{"formula": "CH3CH(CH3)NC(CH3)N on Al/Ni-terminated NiAl(110)", "xc": "rev-vdW-DF2", "shortest N–Al bond length between adsorbate and surface [angstrom]": 1.87, "shortest N–Ni bond length between adsorbate and surface [angstrom]": 1.99, "maximum C-C bond length within the adsorbate [angstrom]": 1.53, "longest carbon-nitrogen bond length in the adsorbate [angstrom]": 1.47}